First-principles data

| compound | symmetry | functional | remark | result |
|---|---|---|---|---|
| rhombohedral AgCrSSe | R3m | DFT (PBE) | - | atomic volume 19.9 Å³ per atom |
| tetragonal CuMn$_2$S$_4$Sc | P4/mmm | DFT (PBEsol) | doubtful: it includes the strain energy of another functional's geometry | enthalpy of formation -0.59 eV/atom |
| hexagonal H$_6$LuO$_6$Y | P-6 | DFT (PBEsol) | without LO-TO splitting | highest Γ-point phonon frequency 3650 cm^-1 |
| tetragonal MgO$_2$Sn | P4/nmm | rev-vdW-DF2 | - | computed E$_g$^dir 1.849 eV |